DFT results

Formula & Symmetry & Case & Functional & Remark & Result \\
\hline
Y$_2$V$_2$O$_7$ & C2/m & - & PBEsol+DMFT & - & largest lasting moment of a d shell in the paramagnet 0.834 μB; largest instantaneous moment of a d shell 1.603 μB; mass enhancement of the quasiparticles 2.644 \\
TiNb$_2$As(100) surface & I-4 & thickness t = 10.2 Å & optB88-vdW & doubtful: it includes the strain energy of another functional's geometry & surface energy 2.19 J/m2 \\
SnHgSe$_2$ & R3m & - & LDA & - & bulk modulus 21 GPa \\
Pd$_4$SiP & Fddd & Ge$_{Si}$, substitution level 1/4 & LAK & - & density of states within about 0.4 eV of the Fermi level 0.523 states/eV per atom \\